compound  space group  theory  shear elastic modulus [GPa]  E-modulus [GPa]
orthorhombic Ga₂ZnAs₂S  Imm2, no. 44  DFT-r2SCAN  43  107
rhombohedral SnCd₃Cu₉As₃S₁₃  R3, no. 146  DFT-r2SCAN  26  68
rhombohedral Cd₅SeS₄  R3m, no. 160  r2SCAN+rVV10  16  43
orthorhombic Ir₂RhNi₂  Cmcm, no. 63  r2SCAN+rVV10  153  395
rhombohedral Mg₃B₄O  R3̄m, no. 166  DFT-r2SCAN  122  290
tetragonal PtOsZr₂Sb₂  P4̄m2, no. 115  DFT-r2SCAN  71  185
rhombohedral ZnSi₂C₂  R3̄m, no. 166  DFT-r2SCAN  69  181
rhombohedral Zr₂HfB₆  R3̄m, no. 166  r2SCAN+rVV10  246  556